formula, space group, case, theory, result
ZrAg4 intermetallic, -, "(110) thin film, about 14 Å thick ({210} on the underlying cubic axes)", hybrid DFT (HSE06), computed electronic band gap 0.00 eV
ZrCrGe, P-62m, -, DFT-PBEsol, wavenumber of the lowest-lying optical phonon at the Brillouin zone centre (negative if imaginary) 120.2 cm⁻¹
Ca2Pt3CuAl4 intermetallic, C222, "Cd-for-Al substitution (site 1 of 3), 1 in 12", DFT-PBEsol, ΔE_sub 1.20 eV
NiAl8 intermetallic, I4/mmm, -, WC, D(E) averaged from about 0.4 eV below to about 0.4 eV above EF 0.426 states/eV per atom